DFT results

compound & symmetry & case & method & result \\
\hline
Au2Th & P6/mmm & - & AM05 & N(E) within ~0.2 eV of E_F 0.593 states/eV per atom; mean Fermi speed 5.008 10⁵ m/s \\
face-centered cubic Pt & - & at 5 GPa & AM05 & N(E) within ~0.2 eV of E_F 1.724 states/eV per atom; mean Fermi speed 4.466 10⁵ m/s \\
Ni3Sb & Pmmn & +2% uniaxial strain along [001], other dimensions held & PBE & N(E) within ~0.2 eV of E_F 0.794 states/eV per atom; strain energy E_s 3.372 meV atom⁻¹; tension-positive uniaxial stress 4.178 GPa \\
CN3Ti4 & Cmmm & +0.5% biaxial strain in the (100) plane & TPSS & N(E) within ~0.2 eV of E_F 0.372 states/eV per atom \\
MoNbS3Se & P3m1 & - & GFN1-xTB (tight binding) & N(E) within ~0.2 eV of E_F 0.754 states/eV per atom; C11 118.0 GPa; C12 38.46 GPa; C13 12.33 GPa; C33 100.1 GPa; C44 -1.92 GPa \\
ordered AlTe0.5S0.5 & Fmmm & - & LDA & N(E) within ~0.2 eV of E_F 0.106 states/eV per atom \\
hcp Ag & P63/mmc & +0.5% uniaxial strain along [0001] & LDA & N(E) within ~0.2 eV of E_F 0.285 states/eV per atom; strain energy E_s 0.159 meV atom⁻¹; tension-positive uniaxial stress 0.740 GPa \\
Pt2Rh & Immm & - & r2SCAN & N(E) within ~0.2 eV of E_F 1.888 states/eV per atom; mean Fermi speed 3.567 10⁵ m/s \\